DFT-r2SCAN run on BiPtPd (#12) finished: E_f = -0.19 eV per atom
DFT-r2SCAN run on PtPd₃Sb (#12) finished: E_f = -0.28 eV per atom